With r2SCAN+rVV10, we obtain for Ba1 Ca2 O7 Ti2 [#139] a contribution of {001} to the surface area of the equilibrium crystal shape (ECS) of 28.8 %.

Calculations on Al1 As1 Ga1 P1 [#160] with DFT-HSE06 yield a theoretical lowest direct bandgap of 2.07 eV, a theoretical SOC-corrected band gap of 1.98 eV, a D_calc of 3.88 g/cm³ and an E_hull (compound itself excluded from the hull) of 34 meV/atom.

With r2SCAN+rVV10, we obtain for Bi1 Ge2 In1 [#122] a D_calc of 6.41 g/cm³, an E_hull (compound itself excluded from the hull) of 190 meV/atom, a cohesive energy E_c of 3.16 eV/atom and a DOS(E_F) of 0.10 per eV per atom.

Experiment gives CuGaS2 (gallite, I-42d) a density of 4.35 g/cm³ (calculated from X-ray cell). With DFT-r2SCAN, we obtain for chalcopyrite CuGaS2 [I-42d] (no spin) a D_calc of 4.41 g/cm³ and a cohesive energy E_c of 3.87 eV/atom.

With DFT-r2SCAN, we obtain for Ca1 Hf15 O31 [#1] a V/N of 11.9 Å³/atom.

Calculations on a H interstitial defect (Hᵢ) in fcc Ca with revTPSS yield a M_tot(host cell + one H atom) − M_tot(host cell) of 0.00 μB.

With DFT-r2SCAN, we obtain for Be1 Fe1 Nb1 [#74] (remark: 57% if the elements aren't told apart) a surface area fraction of the dominant form on the equilibrium crystal shape of 22 %.

Calculations on Ca₃Zn₃Te₂O₁₂ garnet with DFT-HSE06 yield a theoretical lowest direct bandgap of 4.29 eV.

Calculations on Ca1 Pb1 Sr1 [#62] with DFT-r2SCAN yield a D_calc of 5.20 g/cm³, an E_hull (compound itself excluded from the hull) of -34 meV/atom and a cohesive energy E_c of 3.00 eV/atom.

With DFT-r2SCAN, we obtain for As32 Be16 Ge8 Mn1 Sn7 [#81] a largest site-resolved magnetic moment of 3.75 μB, a spontaneous magnetization of 0.00 T, an absolute value of the spin polarization at E_F of 0.00 % and an energy gain of the FM state over the most stable alternative spin configuration of -10 meV per magnetic atom.

As measured, Cs2Hg3Se4 (Ibam) has a band gap of 2.6 eV. With G0W0 with spin-orbit coupling, we obtain for Cs2Hg3Se4 [Ibam] a theoretical band gap of 2.61 eV.

Calculations on Rb1 Se2 Y1 [#166] with r2SCAN+rVV10 yield a total magnetic moment per atom of 0.00 μB/atom.